DFT results

formula; symmetry; case; theory; remark; result
baddeleyite-type hafnium oxide; -; Au(Hf) center, total magnetic moment 0 μB for q = -3 and 1 μB for q = -4; DFT-HSE06; "it has rearranged away from the named sites; one charge is never the lowest (negative U)"; "E(3−/4−) - E_VBM 5.49 eV; E_CBM - E(3−/4−) 0.23 eV"
α-alumina; R-3c; Ru(Al) center, total magnetic moment 3 μB for q = +2 and 2 μB for q = +1; DD-r2SCAN; -; "E(2+/+) - E_VBM 2.26 eV; E_CBM - E(2+/+) 7.89 eV"
rutile germanium dioxide; -; Ta(i) center; G₀W₀@r2SCAN + r2SCAN relaxation energies; "a lower state may be missing; spin-orbit coupling matters here, and is left out; less sure for a partly filled d or f shell; an unsure finite-size correction; the host's gap may be too narrow; not converged with the cell's size; not checked against measurements"; "E(5+/3+) - E_VBM 2.31 eV; E(3+/+) - E_VBM 3.75 eV"
cubic diamond (carbon); -; (Mg(C) + B(C)) complex, lowest-energy structure taken separately for each charge; DD-r2SCAN; -; "E(+/0) - E_VBM 1.45 eV; shift per unit pressure of the (+1/0) defect level measured from the valence band edge, E_T − E_V 1 meV/GPa; linear pressure coefficient of E_CBM − ε(+1/0) 4 meV/GPa"
iodine ad-atom on a free-standing single sheet of hexagonal BN; -; -; rev-vdW-DF2; such values missed their lab check; "E(+/0) - E_VBM -0.88 eV; ε(+1/0) vs. vacuum -6.86 eV; E(0/−) - E_VBM 2.07 eV; ε(0/-1) vs. vacuum -3.90 eV"
m-zirconia; -; C(O) center, substitutional on Wyckoff letter e (multiplicity 4), CN(Zr) = 3, CN(O) = 1, overall mean neighbour distance 2.21 Å; DD-RSH-CAM; -; "E(−/2−) - E_VBM 4.04 eV; E_CBM - E(−/2−) 2.25 eV"
Cr_W–V_Se complex in free-standing monolayer 2H-WSe2; -; -; r2SCAN+rVV10; such values missed their lab check; "E(+/0) - E_VBM -0.16 eV; E_CBM - E(+/0) 1.86 eV; ε(+1/0) vs. vacuum -5.50 eV; E(0/−) - E_VBM 0.79 eV; E_CBM - E(0/−) 0.91 eV; ε(0/-1) vs. vacuum -4.55 eV"
4H-silicon carbide; -; Si(i) center, total magnetic moment 1 μB for q = +3 and 0 μB for q = +2; HISS; "one charge is never the lowest (negative U); this method missed its lab check"; "E(3+/2+) - E_VBM 1.20 eV; E_CBM - E(3+/2+) 2.49 eV"
Ta_Mo–V_Te complex in free-standing monolayer 2H-MoTe2; -; -; r2SCAN+rVV10 + spin-orbit coupling; such values missed their lab check; "E(0/−) - E_VBM 0.33 eV; E_CBM - E(0/−) 0.71 eV; ε(0/-1) vs. vacuum -4.62 eV; E(−/2−) - E_VBM 1.57 eV; E_CBM - E(−/2−) -0.53 eV; ε(-1/-2) vs. vacuum -3.38 eV"
CuAu-I GaAlAs2; -; Fe(Ga) center, ordered phase of the alloy; r2SCAN with HSE06 band edges; "less sure for a partly filled d or f shell; this method missed its lab check"; "E(0/−) - E_VBM 0.92 eV; E_CBM - E(0/−) 0.93 eV"
beta-silicon nitride; P63/m; N(i) center, total magnetic moment 1 μB for q = -2 and 0 μB for q = -3, metastable configuration at q = -3; DFT-HSE06; one charge is never the lowest (negative U); "E(2−/3−) - E_VBM 3.99 eV; E_CBM - E(2−/3−) 1.78 eV"
gallium phosphide (GaP); -; V(Ga) center, lowest-energy structure taken separately for each charge; DFT-r2SCAN; not checked against measurements; "E(2−/3−) - E_VBM 0.90 eV; shift per unit pressure of the (-2/-3) defect level measured from the valence band edge, E_T − E_V -4 meV/GPa; linear pressure coefficient of E_CBM − ε(-2/-3) -15 meV/GPa"
wurtzite AlN; P63mc; interstitial Al, in its lowest form at each charge; DFT-HSE06; not checked against measurements; "E(+/0) - E_VBM 5.03 eV; shift per unit pressure of the (+1/0) defect level measured from the valence band edge, E_T − E_V 11 meV/GPa; linear pressure coefficient of E_CBM − ε(+1/0) 33 meV/GPa"
monoclinic HZO (HfZrO4); P21; F(i) center, ordered phase of the alloy; r2SCAN with HSE06 band edges; "a lower state may be missing; the guest may have taken a host atom's site; the host's gap may be too narrow; the carriers probably lie mostly on the host's atoms"; "E(+/−) - E_VBM 1.75 eV; E_CBM - E(+/−) 3.96 eV"
wurtzite beryllium oxide; -; B(O) center; DD-RSH-CAM; the host's gap may be too wide; "E(0/−) - E_VBM 6.84 eV; E_CBM - E(0/−) 4.83 eV; E(−/2−) - E_VBM 7.99 eV; E_CBM - E(−/2−) 3.69 eV; E(2−/3−) - E_VBM 8.72 eV; E_CBM - E(2−/3−) 2.96 eV"
InGaZnO4; P2/m; Hf on In's site next to interstitial O, with its cations ordered, in its lowest form at each charge; DFT-r2SCAN; "one charge would lose its carrier to a band; not checked against measurements"; "E(2+/+) - E_VBM -0.36 eV; shift per unit pressure of the (+2/+1) defect level measured from the valence band edge, E_T − E_V -28 meV/GPa; linear pressure coefficient of E_CBM − ε(+2/+1) 48 meV/GPa"
ferroelectric lithium tantalate; R3c; F(O) center; DFT-HSE06; "the host's gap is unsure; this method missed its lab check"; "E(+/0) - E_VBM 5.20 eV; E_CBM - E(+/0) 0.29 eV"
V_W with a neighbouring H adatom in free-standing 1L 2H-WS2; -; -; DFT-HSE06; such values missed their lab check; "E(+/0) - E_VBM 0.30 eV; E_CBM - E(+/0) 2.06 eV; ε(+1/0) vs. vacuum -5.81 eV; E(0/−) - E_VBM 1.32 eV; E_CBM - E(0/−) 1.04 eV; ε(0/-1) vs. vacuum -4.79 eV"
free-standing 2H-MoS2 monolayer with an adsorbed F atom; -; -; r2SCAN+rVV10; such values missed their lab check; "E(+/0) - E_VBM 0.59 eV; E_CBM - E(+/0) 1.18 eV; ε(+1/0) vs. vacuum -5.57 eV; E(0/−) - E_VBM 1.17 eV; E_CBM - E(0/−) 0.59 eV; ε(0/-1) vs. vacuum -4.99 eV"
Zn interstitial in a-Si4O5N2; -; mean over the most stable site of each cell; DD-PBE0 on r2SCAN geometries; "not checked against measurements; a learned potential made the glass; charge or spin leaves the guest in some cells"; "E(2+/+) - E_VBM 3.17 eV; E(+/0) - E_VBM 3.35 eV"
gallium nitride (GaN); -; W(i) center, total magnetic moment 0 μB for q = +4 and 1 μB for q = +3, metastable configuration at q = +4; DFT-r2SCAN; this method missed its lab check; "E(4+/3+) - E_VBM 0.36 eV; E_CBM - E(4+/3+) 2.00 eV"
YAG (Y3Al5O12); Ia-3d; P on Al's site, on the 24d site with 4 O neighbours at a mean 1.77 Å; DD-RSH-CAM; the host's gap may be too wide; "E(2+/0) - E_VBM 6.52 eV; E_CBM - E(2+/0) 1.57 eV"
silicon (Si); -; (O(i) + Zn(Si)) complex, lowest-energy structure taken separately for each charge; DFT-r2SCAN; the pair may not be bound; "E(−/2−) - E_VBM 0.73 eV; shift per unit pressure of the (-1/-2) defect level measured from the valence band edge, E_T − E_V -3 meV/GPa; linear pressure coefficient of E_CBM − ε(-1/-2) -15 meV/GPa"
one extra Al atom in porous carbon-doped silicon oxide (SiCOH) with two methyl groups for each three Si; -; mean over the most stable site of each cell; DD-PBE0 on r2SCAN geometries; "not checked against measurements; the glass is a bond-switching model"; "E(2+/+) - E_VBM 3.02 eV; E(+/0) - E_VBM 7.51 eV"
corundum-type gallium oxide; -; As(O) center; G₀W₀@r2SCAN + r2SCAN relaxation energies; "an unsure finite-size correction; the host's gap may be too narrow; not converged with the cell's size; not checked against measurements"; "E(5+/4+) - E_VBM 2.60 eV; E(4+/3+) - E_VBM 2.73 eV; E(3+/+) - E_VBM 3.00 eV"
low quartz (silica); -; (O(i) + As(Si)) complex, lowest-energy structure taken separately for each charge; DFT-HSE06; not checked against measurements; "E(+/0) - E_VBM 2.27 eV; shift per unit pressure of the (+1/0) defect level measured from the valence band edge, E_T − E_V 18 meV/GPa; linear pressure coefficient of E_CBM − ε(+1/0) 87 meV/GPa"
In-doped puckered SnS monolayer, In on the Sn sublattice, free-standing; -; -; r2SCAN+rVV10; "one charge is never the lowest in HSE06 (negative U); such values missed their lab check"; "E(+/0) - E_VBM 0.73 eV; E_CBM - E(+/0) 1.14 eV; ε(+1/0) vs. vacuum -4.22 eV; E(0/−) - E_VBM 0.82 eV; E_CBM - E(0/−) 1.05 eV; ε(0/-1) vs. vacuum -4.14 eV"
diamond-cubic Ge; Fd-3m; Ca on Ge's site; DD-RSH-CAM; "an unsure finite-size correction; spin-orbit coupling matters here, and is left out; may be too deep; a charge may not be stable; this method missed its lab check"; "E(−/2−) - E_VBM 0.25 eV; E_CBM - E(−/2−) 0.47 eV"
Au_Se point defect in suspended monolayer InSe; -; -; rev-vdW-DF2; such values missed their lab check; "E(0/−) - E_VBM 1.70 eV; E_CBM - E(0/−) -0.23 eV; ε(0/-1) vs. vacuum -4.46 eV"
rutile TiO2; P42/mnm; Mn on Ti's site; DD-RSH-CAM; "less sure for a partly filled d or f shell; a lower state may be missing; this method missed its lab check"; "E(3+/2+) - E_VBM 0.67 eV; E_CBM - E(3+/2+) 3.42 eV"
Ru_Pt in free-standing monolayer 1T-PtSe2; -; -; dielectric-dependent range-separated hybrid r2SCAN; such values missed their lab check; "E(+/0) - E_VBM 0.28 eV; E_CBM - E(+/0) 2.20 eV; ε(+1/0) vs. vacuum -6.17 eV; E(0/−) - E_VBM 1.38 eV; E_CBM - E(0/−) 1.09 eV; ε(0/-1) vs. vacuum -5.06 eV"
monoclinic InAl7N8; Cm; O(i) center, ordered phase of the alloy; r2SCAN with HSE06 band edges; "a lower state may be missing; the host's gap may be too narrow"; "E(+/0) - E_VBM 1.36 eV; E_CBM - E(+/0) 3.17 eV; E(0/2−) - E_VBM 2.94 eV; E_CBM - E(0/2−) 1.60 eV"